Simulation summary

formula	symmetry	system	functional	reflectance contrast between polarisations at 555 nm [points]
Cs2GaO2	Ibam, no. 72	wavelength: 555, thickness: 200	r2SCAN	2
K4Ba3Bi7O21	R-3m, no. 166	-	r²SCAN+rVV10	0
Cu2In5O4Cl4	Pmmn, no. 59	-	r2SCAN	23
Cu12MgAl3S16	I-43m, no. 217	-	r2SCAN	0